Simulation summary

According to optB88-vdW//rev-vdW-DF2, CH₃OH* → CH₃O* + H*, Ir(111), 2.5 Me-amd nm⁻² precoverage (1.61 nm² cell, Me-amd: N,N'-dimethylacetamidinate) (remark: the same calculation in rev-vdW-DF2 missed its lab check on clean surfaces' barriers) has a forward activation barrier from the adsorbed reactant of 0.74 eV and an activation barrier for the back reaction starting from separately adsorbed products of 0.57 eV.
At the optB88-vdW//rev-vdW-DF2 level, the reaction RuCp2* → Ru(Cp)* + (Cp)* on Al/Ru-terminated RuAl(110) (remark: the same calculation in rev-vdW-DF2 missed its lab check; the path may rise further; only an estimate, as no saddle converged) shows a forward activation barrier from the adsorbed reactant of 1.92 eV and an ETS − E(gas-phase reactant) of 1.06 eV.
According to r2SCAN+rVV10//rev-vdW-DF2, the elementary step CH₃O* → CH₃* + O* on the Al/Cu-terminated η2-CuAl(001) surface, with cell axes ordered b < c < a (remark: the same calculation in rev-vdW-DF2 missed its lab check) has a forward activation barrier from the adsorbed reactant of 1.60 eV.
At the r2SCAN+rVV10//rev-vdW-DF2 level, the elementary step SiH₃CH₃* → SiH₂CH₃* + H* on the Si-terminated (101̄2) surface of NbSi₂ at a preadsorbed Si coverage of 13.7 nm⁻² (A = 1.53 nm²) (remark: the same calculation in rev-vdW-DF2 missed its lab check on clean surfaces' barriers; the layer has a lower arrangement that the search missed) shows a forward activation barrier from the adsorbed reactant of 0.60 eV, an activation barrier for the back reaction starting from separately adsorbed products of 1.64 eV and an ETS − E(gas-phase reactant) of 0.24 eV.
According to optB88-vdW//rev-vdW-DF2, H transfer from adsorbed Si₂H₆ to the surface, leaving adsorbed SiH₃SiH₂, on Si-terminated C54-TiSi₂(111) already bearing 1.7 C₆H₆ per square nanometer (A = 1.82 nm²) (remark: the same calculation in rev-vdW-DF2 missed its lab check on clean surfaces' barriers; an adsorbed state may be short-lived; it may split as it lands) has a forward activation barrier from the adsorbed reactant of 0.09 eV.
At the r2SCAN+rVV10//rev-vdW-DF2 level, the bond-breaking step MoO₂F₂* → MoO₂F* + fluorine adatom on molybdenum (110) with a preadsorbed CH₃ density of 7.1 nm⁻² (A = 1.12 nm²) (remark: the same calculation in rev-vdW-DF2 missed its lab check on clean surfaces' barriers; the barrier may be too high, as the path starts above the reactants' lowest state; the saddle has no imaginary mode on a rigid slab) shows a forward activation barrier from the adsorbed reactant of 0.92 eV, an ETS − E(gas-phase reactant) of -2.66 eV and a transition-state destabilization relative to the clean surface, both energies referenced to the gas (positive = less stable) of 1.44 eV.
According to optB88-vdW//rev-vdW-DF2, the reaction Rh(hfac)(CO)2* → Rh(CF3C(O)CC(CF3)O)(CO)2* + H* on Rh(111) precovered with 2.5 CH3 per nm² (1.57 nm² cell, hfac: hexafluoroacetylacetonate) (remark: the same calculation in rev-vdW-DF2 missed its lab check on clean surfaces' barriers; the search may have missed a lower arrangement of the layer) has a forward activation barrier from the adsorbed reactant of 1.38 eV, an ETS − E(gas-phase reactant) of -2.28 eV and a transition-state destabilization relative to the clean surface, both energies referenced to the gas (positive = less stable) of -0.36 eV.
According to r2SCAN+rVV10//rev-vdW-DF2, the reaction CHCHC* → CHC* + CH* on Al-terminated D0₂₃-ZrAl₃(110) (remark: the same calculation in rev-vdW-DF2 missed its lab check) has a forward activation barrier from the adsorbed reactant of 1.34 eV.
According to rev-vdW-DF2, CH₃N(CH₃)CH₂CHN(CH₃)CH₃* → CH₃N(CH₃)CH₂CH* + N(CH₃)₂* on Al-terminated NiAl(100) (remark: this method missed its lab check) has a forward activation barrier from the adsorbed reactant of 0.80 eV.
At the r2SCAN+rVV10//rev-vdW-DF2 level, the reaction HfHCpCl2* → HfHCpCl* + Cl* on Hf/N-terminated HfN(100) (remark: the same calculation in rev-vdW-DF2 missed its lab check) shows a forward activation barrier from the adsorbed reactant of 0.35 eV.
According to RPBE//rev-vdW-DF2, Mo(C₆H₆)₂* → Mo(C₆H₆)* + C₆H₆* on Si-terminated Mo₅Si₃(110) (remark: the path may rise further; only an estimate, as no saddle converged) has a forward activation barrier from the adsorbed reactant of 2.82 eV and an ETS − E(gas-phase reactant) of 2.66 eV.
At the rev-vdW-DF2 level, the reaction Ni(CH2CHCH2)(Cp)* → Ni(Cp)* + CH2CHCH2* on Ni/Si-terminated NiSi(111) precovered with 2.6 N(CH3)2 per nm² (1.16 nm² cell) (remark: this method missed its lab check on clean surfaces' barriers; the layer rearranges into a higher form than its reference, and a lower one may exist; the barrier may be too high, as the path starts above the reactants' lowest state) shows a forward activation barrier from the adsorbed reactant of 0.96 eV.
At the rev-vdW-DF2 level, the reaction Sc(Me-amd)Cp2* → ScCp2* + Me-amd* on Al/Sc-terminated Al3Sc(111) precovered with 2.0 (Cp) per nm² (2.03 nm² cell, Me-amd: N,N'-dimethylacetamidinate) (remark: this method missed its lab check on clean surfaces' barriers; the barrier may be too high, as the path starts above the reactants' lowest state; the layer rearranges into a higher form than its reference, and a lower one may exist; DFT didn't follow the whole path) shows a forward activation barrier from the adsorbed reactant of 2.68 eV and an ETS − E(gas-phase reactant) of 1.64 eV.
At the RPBE//rev-vdW-DF2 level, the reaction Ni(CH2CHCH2)(Cp)* → Ni(CH2CCH2)(Cp)* + H* on Si-terminated NiSi2(111) precovered with 5.2 CH3 per nm² (A = 1.15 nm²) (remark: DFT didn't follow the whole path; the reactant is unbound in this method, so this means little) shows a forward activation barrier from the adsorbed reactant of 1.98 eV.
According to rev-vdW-DF2, the reaction Ru(CH2CHCHCH2)(PhEt)* → Ru(PhEt)* + CH2CHCHCH2* on Ru(10-15) precovered with 5.9 NH per nm² (1.69 nm² cell, PhEt: ethylbenzene) (remark: this method missed its lab check on clean surfaces' barriers; the layer rearranges into a higher form than its reference, and a lower one may exist; the search may have missed a lower arrangement of the layer) has a forward activation barrier from the adsorbed reactant of 0.49 eV and an ETS − E(gas-phase reactant) of -2.38 eV.
At the RPBE//rev-vdW-DF2 level, the decomposition of surface-bound Si₂Cl₆ to surface-bound SiCl₂SiCl₃ and Cl on Si-terminated IrSi(011) (b < a < c) bearing an F precoverage of 5.1 per nm² (A = 1.57 nm²) (remark: the saddle has no imaginary mode on a rigid slab; the reactant is unbound in this method, so this means little) shows a forward activation barrier from the adsorbed reactant of 2.38 eV.